Calculated properties

formula	symmetry	system	theory	work function [eV]	expt.
tetragonal TiGeSb	P4/nmm, no. 129	(101) surface plane, outermost layer Sb, subsurface Ge	r2SCAN	4.71	-
Zr4Pd2O	Fd-3m	(111) surface, ending in Zr3O over Pd	r2SCAN	2.93	-
monoclinic Cu2O	P2_1/m, no. 11	(100) surface plane, outermost layer a half layer of Cu, subsurface O	r2SCAN	5.30	Cu2O (Pn-3m): work function 5.15 eV (photoemission)
cubic La3Au3Bi4	I-43d, no. 220	(211) surface plane, outermost layer Bi, subsurface La	r2SCAN+rVV10	3.81	-
tetragonal AuBe12	I4/mmm, no. 139	(101) surface plane, outermost layer Be, subsurface Be and 4 Be	r2SCAN	4.53	-
orthorhombic ErZn2	Imma, no. 74	(101) surface plane, outermost layer Er, subsurface Er	r2SCAN	2.96	-
B2 RhAl	-	(111) surface plane, outermost layer Rh, subsurface Al	r2SCAN	4.60	-
SrAgGa	P-6m2	(10-10) surface, ending in Sr over Ga	r2SCAN	2.58	-
tetragonal CaMnIrGe2	I-4m2, no. 119	(101) surface plane, outermost layer Mn, subsurface Ge	r2SCAN	4.23	-
orthorhombic La3Y2Mg3	Immm, no. 71	(013) surface plane, outermost layer La, subsurface La and La	r2SCAN	2.71	-
ZrPtGa	P-62c	(10-10) surface, ending in Zr over Zr and 2 Pt	r2SCAN	3.96	-
DyMg	Pm-3m	(111) surface, ending in Dy over Mg	r2SCAN	2.73	-
monoclinic Y6Bi2SbTe3	C2/m, no. 12	(001) surface plane, outermost layer Bi, subsurface Y	r2SCAN+rVV10	4.41	-
orthorhombic VCr2Ga	Ama2, no. 40	(011) surface plane, outermost layer a half layer of Cr, subsurface VCrGa	r2SCAN	4.19	-
Mn3CrS6	R-3	(0001) surface, ending in 3 S over Mn	r2SCAN	5.85	-
tetragonal Cu2PSe4	I-42m, no. 121	(101) surface plane, outermost layer Se, subsurface Cu	r2SCAN	5.49	-